Crystal & Space group & Case & Theory & Remark & Result \\
\hline
CaHg2O2 & P63/mmc & - & hybrid DFT (HSE06) & - & calculated band-gap energy 2.22 eV \\
tetragonal Mg4ZnS5 & I4/m & - & r2SCAN+rVV10 & - & shear modulus 57 GPa; Young's modulus of elasticity 140 GPa \\
monoclinic CaPbBi2Mn4Al2O16 & Pm & - & r2SCAN+U+rVV10 & - & calculated band-gap energy 0.73 eV \\
hexagonal ZnMoN2 & P63mc & - & hybrid DFT (HSE06) & - & calculated band-gap energy 0.80 eV \\
Sc3ZrSi3Bi & Cmcm & (010) surface & r2SCAN+rVV10 & - & workfunction 4.51 eV \\
cubic Ba16OSe15 & Im-3m & - & a learned potential, harmonic, on a structure that the potential relaxed and DFT didn't & - & lowest zone-center optical phonon frequency (MLIP, imaginary shown as negative) -54 cm⁻¹; highest zone-centre mode wavenumber from an ML force field neglecting LO/TO splitting 177 cm⁻¹; lowest phonon frequency at cell-doubling wavevectors from a machine-learning potential (negative if imaginary) -54 cm⁻¹; most negative phonon frequency (MLIP, 0 if no imaginary modes) -54 cm⁻¹; MLIP maximum phonon frequency 205 cm⁻¹ \\
orthorhombic WMo & Cmmm & (111) face & DFT (r2SCAN) & - & workfunction 4.71 eV \\
CuAlSi2P4 & I-4 & - & a search for surface states (r2SCAN) & may differ on a face or cut of like energy & surface band gap (semilocal DFT) 0.27 eV \\
Cu12SnSi5O18 & P1 & - & DFT (r2SCAN) & - & high-frequency dielectric constant ε∞ (r2SCAN) 4.11 \\
monoclinic Fe2Pt & P2/m & - & DFT (r2SCAN) & - & site magnetic moment (max.) 3.23 μB; net magnetization 1.89 T; Fermi-level spin polarization magnitude 63 %; magnetic energy difference ΔE = E_other − EFM (lowest-energy other order) 32 meV per magnetic atom \\
Ag2HfCl6 & R-3 & (0001) surface & HSE06, with the vacuum from r2SCAN+rVV10 & - & HSE06 ionization potential 8.17 eV; HSE06 electron affinity of the most stable surface 3.62 eV \\
SnP2O7 & P63/m & - & r2SCAN+rVV10 & - & ρ 3.59 g/cm3; E_compound − E_competing phases 7 meV per atom; cohesive energy (E_coh) 5.29 eV atom⁻¹ \\